HSE run on oxygen vacancy (V_O) in the vicinity of the Si4O5N2/Si(001) interface, 0.8 Å into the amorphous Si4O5N2 from interface 1, total charge 0, reaction: among the atoms of Si-Si + HF, a step that breaks F-H and forms Si-F and Si-H (remark: one path at one site in one model; an end point may not be fully relaxed; may include a change elsewhere in the stack; the products have a lower arrangement; not checked against measurements) finished: energy change from the isolated neutral site and gaseous HF to the final state = -2.55 eV
r2SCAN on HSE06 geometries run on zinc-blende GaP (F-43m), Au on Ga's site, charge -1, spin 1/2, about Cs symmetry, nucleus: P with 4 Ga at 2.36 to 2.38 Å, 7.69 Å from the atom with the most spin, mean of 2 alike (remark: the isotropic part lacks core polarization) finished: ³¹P isotropic hyperfine interaction a_iso = 35.4 MHz, b(³¹P) (A∥ = a + 2b) = 9.57 MHz
r²SCAN run on W2C (P-31m), Pd migration by the interstitial mechanism finished: Bader charge of Pd in the lowest-energy configuration = -0.40 e, magnetic moment of Pd in the lowest-energy state = 0 Bohr magnetons, defect relaxation volume in the ground state = 14.1 Å³, shortest Pd-C distance in the lowest-energy state = 2.20 Å, shortest Pd-W distance in the lowest-energy state = 2.52 Å
r2SCAN+rVV10 run on alpha-cristobalite SiO2 (101) surface carrying 4.9 × 10¹⁴ single silanols/cm², band of the Si-O stretch of OH bonded to Hf and Si (one mode per cell) at the reacting site before the step O-HfBr3* + H2S → O-HfBr2(SH)* + HBr (earlier: HfBr4 binds at O-H and loses Br as HBr), 1.6 nm² cell (remark: such values missed their lab check in r2SCAN+rVV10; less sure, as it couples to atoms that were held) finished: harmonic wavenumber = 826 cm-1, ν̃_harm with H replaced by ²H = 808 cm-1
r2SCAN+rVV10//rev-vdW-DF2 run on reaction SiH3CH3* → SiH2CH3* + H* on Si-terminated PtSi(011) (axes b < a < c) precovered with 3.8 CH3 per nm², 1.58 nm² cell (remark: the same calculation in rev-vdW-DF2 missed its lab check on clean surfaces' barriers; it binds differently on the clean surface) finished: ΔΔE_TS (covered − clean, each vs. gas phase) = 0.15 eV
HSE06 on r2SCAN geometries run on amorphous ternary oxide containing indium and zinc in a mole ratio of 1 to 2, O atom (bonded to 3 In and 1 Zn; 3.52 Å from the defect) at an O vacancy (charge 0; the missing O was bonded to 2 In and 2 Zn; nearest metals In at 1.5 Å, Zn at 1.9 Å, Zn at 2.4 Å, In at 2.5 Å and Zn at 2.9 Å) (remark: such values missed their lab check; a learned potential made the glass; includes a lasting rearrangement of the glass) finished: NQCC C_Q for ¹⁷O = -2.90 MHz
rev-vdW-DF2 run on reaction CO* → C* + O* on Al/Co-terminated CoAl(110) precovered with 6.6 O per nm², 0.91 nm² cell (remark: not checked against measurements; the program warned about an electronic state) finished: reaction energy E_rxn, non-interacting separate adsorbates = 0.04 eV
GGA-PBEsol run on Co (P6_3/mmc), under a constant hydrostatic pressure of 4 GPa, in tension along [0001], other stresses relaxed, stress and strain counted from the hydrostatic state (remark: past the first instability in PBEsol) finished: true axial stress σt under 27.5% tensile strain = 44.5 GPa, true axial stress σt under 30% tensile strain = 44.4 GPa, true axial stress σt under 32.5% tensile strain = 44.1 GPa, true axial stress σt under 35% tensile strain = 43.6 GPa
r2SCAN+rVV10 on rescaled r2SCAN geometries run on Au (Fm-3m), Cl at a vacancy trap site, Cl next to 12 Au, including the vacancy's formation, Cl taken from Cl2 gas (remark: not checked against measurements) finished: dissolution energy neglecting zero-point vibrations = 0.86 eV, E_sol incl. r2SCAN ZPE = 0.86 eV
r2SCAN+rVV10 run on silicon (001) (clean, 2x1 reconstruction), band of the Ge-Si stretch of SiH3 bonded to Ge (one mode per cell) at the reacting site after the step SiH4(g) → SiH3* + H* (at neighbouring atoms of two dimers in one row (bare Ge and bare Ge)), 2.4 nm² cell (remark: the product may have lower forms) finished: harmonic wavenumber = 352 cm-1, ν̃_harm with H replaced by ²H = 341 cm-1
HSE06 on r2SCAN geometries run on amorphous ternary oxide containing gallium and zinc in a mole ratio of 5 to 1, Ga atom (neighbours O at 1.83, 1.83, 1.85 and 1.86 Å; nearest metal Ga at 3.01 Å; 4.53 Å from the defect) at an O vacancy holding one H (charge 0; as H on metal; the missing O was bonded to 3 Ga; nearest metals Ga at 1.6 Å, Ga at 1.7 Å, Ga at 2.3 Å, Ga at 3.3 Å and Ga at 3.4 Å) (remark: a learned potential made the glass; this form is never the stable one in HSE06) finished: s-channel spin population in the atom's projector augmented-wave sphere = 0.002 electrons, p-electron spin moment of the atom within its PAW sphere = 0.002 electrons, d spin density integrated over the atom's PAW sphere = 0.000 electrons
PBEsol on r2SCAN geometries run on W (Pm-3n), interstitial Cr (Cr_i) diffusion (remark: not checked against measurements; activation energies built on it missed their lab check) finished: activation energy for migration in three dimensions = 0.75 eV
HSE run on rutile GeO2 (P4_2/mnm), complex formed by Ga on the Ge site and Si on the Ge site (GaGe–SiGe), charge +1, spin 1, about Cs symmetry, nucleus: O with 3 Ge at 1.89 to 1.90 Å, 2.64 Å from the atom with the most spin, mean of 2 alike finished: atomic p spin population ρp (PAW sphere) = 0.026 electrons
DFT-LDA run on single-layer α-In2Se3, at -1% biaxial strain, in a form with sixfold metals and the middle anion off-centre, on the polar form's lattice (remark: not checked against measurements) finished: E − E_polar = -44.06 meV per 5-atom cell
PBE0-D3(BJ)//ωB97X-D3(BJ) run on the gas-phase protolysis Ru(Me-amd)2(CO)2 + H2O2 → Ru(Me-amd)(OOH)(CO)2 + HMe-amd, HMe-amd: N,N'-dimethylacetamidine, Me-amd: N,N'-dimethylacetamidinate (remark: the same calculation in ωB97M-V missed its lab check on activation energies; the saddle lies below the separated products) finished: enthalpy barrier at 298 K with respect to the free reactants on the singlet potential energy surface = 22.5 kJ/mol
optB88-vdW//rev-vdW-DF2 run on CH3CH2CH2CH3 adsorbed on Al/Cu-terminated η2-CuAl(001) (axes b < c < a) (remark: the same calculation in rev-vdW-DF2 missed its lab check) finished: energy of adsorption (negative = exothermic) = -0.48 eV, formation energy with CH4(g) and H2(g) as reference states = 1.48 eV